Simulation summary

[r²SCAN+D3(BJ)] HfPtS4 (C2/m), sheet, 2 layers: mean distance to the nearest neighbour = 2.439 Å, height between the outermost atoms = 8.980 Å, mean spacing of the layers = 5.851 Å
[DFT (r2SCAN)] HfTaNb2C4 (R3m), (11-20) surface plane, 4.8 Å film: mean distance to the nearest neighbour = 2.168 Å, distance between the film's outermost nuclei = 3.193 Å, shortest distance between two atoms = 2.101 Å
[DFT (r2SCAN)] YAuSi (P6_3mc), (11-20) surface plane, 6.4 Å film: mean distance to the nearest neighbour = 2.637 Å, distance between the film's outermost nuclei = 4.658 Å, shortest distance between two atoms = 2.484 Å
[DFT (r2SCAN)] NbMo6 (R-3m), (0001) surface plane, 12.7 Å film: mean distance to the nearest neighbour = 2.649 Å, distance between the film's outermost nuclei = 11.44 Å, shortest distance between two atoms = 2.511 Å
[DFT (r2SCAN)] MnP-type VS, (110) surface plane, 6.9 Å film: mean distance to the nearest neighbour = 2.262 Å, distance between the film's outermost nuclei = 7.134 Å, shortest distance between two atoms = 2.201 Å
[DFT (r2SCAN)] Co3Cu2Al2 (R3m), (11-20) surface plane, 3.9 Å film: mean distance to the nearest neighbour = 2.375 Å, distance between the film's outermost nuclei = 3.023 Å, shortest distance between two atoms = 2.170 Å
[hybrid DFT (HSE06)] Bi2Se3 (R-3c), (0001) surface plane, 13.0 Å film: mean distance to the nearest neighbour = 2.800 Å, distance between the film's outermost nuclei = 11.41 Å, shortest distance between two atoms = 2.680 Å
[DFT-PBEsol] Ga (Cmcm), (110) surface, 13.1 Å film: mean distance to the nearest neighbour = 2.697 Å, distance between the film's outermost nuclei = 10.05 Å, shortest distance between two atoms = 2.697 Å
[hybrid DFT (HSE06)] BaSiF6 (R-3m), (11-20) surface plane, 10.8 Å film: mean distance to the nearest neighbour = 1.828 Å, distance between the film's outermost nuclei = 9.631 Å, shortest distance between two atoms = 1.663 Å
[DFT (r2SCAN)] LaScNi2Si2 (P-3m1), (11-20) surface, 8.2 Å film: mean distance to the nearest neighbour = 2.501 Å, distance between the film's outermost nuclei = 6.309 Å, shortest distance between two atoms = 2.293 Å
[DFT-PBEsol] RuO2 (P4_2/mnm), (100) surface plane, 6.7 Å film: mean distance to the nearest neighbour = 1.907 Å, distance between the film's outermost nuclei = 6.364 Å, shortest distance between two atoms = 1.893 Å
[DFT-PBEsol] BaIrRhCu (R3m), (11-20) surface plane, 8.7 Å film: mean distance to the nearest neighbour = 2.590 Å, distance between the film's outermost nuclei = 6.572 Å, shortest distance between two atoms = 2.413 Å
[DFT-PBEsol] ScCu4P2, (11-20) slab, about 8 Å thick (on the ordered crystal's own axes), with Ag for the outermost Cu: mean distance to the nearest neighbour = 2.374 Å, height between the outermost atoms = 7.096 Å, distance from a replaced site to the nearest atom of the rest of the film = 2.375 Å
[DFT (r2SCAN)] Cs4RbCuSb2 (R-3m), (10-10) surface plane, 9.1 Å film: mean distance to the nearest neighbour = 3.266 Å, distance between the film's outermost nuclei = 12.02 Å, shortest distance between two atoms = 2.492 Å
[hybrid DFT (HSE06)] Ca2ZrO4 (Pbam), (010) surface plane, 14.7 Å film: mean distance to the nearest neighbour = 2.143 Å, distance between the film's outermost nuclei = 13.43 Å, shortest distance between two atoms = 2.035 Å
[DFT (r2SCAN)] BaAgZn2 (R3m), (11-20) surface plane, 6.7 Å film: mean distance to the nearest neighbour = 2.740 Å, distance between the film's outermost nuclei = 5.555 Å, shortest distance between two atoms = 2.511 Å
[DFT (r2SCAN)] V3Mo (Fm-3m), (110) surface, 6.4 Å film: mean distance to the nearest neighbour = 2.566 Å, distance between the film's outermost nuclei = 4.239 Å, shortest distance between two atoms = 2.539 Å
[DFT-PBEsol] CaAuAs (P63mc), (11-20) surface, 11.0 Å film: mean distance to the nearest neighbour = 2.666 Å, distance between the film's outermost nuclei = 9.793 Å, shortest distance between two atoms = 2.494 Å
[DFT (r2SCAN)] PdTl2 (I4/mcm), (101) surface plane, 6.5 Å film: mean distance to the nearest neighbour = 2.790 Å, distance between the film's outermost nuclei = 5.459 Å, shortest distance between two atoms = 2.746 Å
[hybrid DFT (HSE06)] CsK2Br3 (Immm), (010) surface plane, 6.9 Å film: mean distance to the nearest neighbour = 3.355 Å, distance between the film's outermost nuclei = 4.037 Å, shortest distance between two atoms = 3.295 Å
[hybrid DFT (HSE06)] ordered Mg0.5Cd0.5Se0.5Te0.5 (Cc), (010) surface plane, 4.4 Å film: mean distance to the nearest neighbour = 2.586 Å, distance between the film's outermost nuclei = 2.992 Å, shortest distance between two atoms = 2.496 Å
[DFT (r2SCAN)] SrCa2Ga2 (I4/mmm), (100) surface, 12.1 Å film: mean distance to the nearest neighbour = 2.884 Å, distance between the film's outermost nuclei = 10.55 Å, shortest distance between two atoms = 2.337 Å
[DFT-PBEsol] LaAg2Zn, (11-20) film, about 11 Å thick (on the ordered crystal's own axes), with Au for the outermost Ag: mean distance to the nearest neighbour = 2.772 Å, height between the outermost atoms = 9.070 Å, distance from a replaced site to the nearest atom of the rest of the film = 2.680 Å
[DFT (r2SCAN)] Nb5In (P4/mmm), (110) surface plane, 7.2 Å film: mean distance to the nearest neighbour = 2.784 Å, distance between the film's outermost nuclei = 5.534 Å, shortest distance between two atoms = 2.726 Å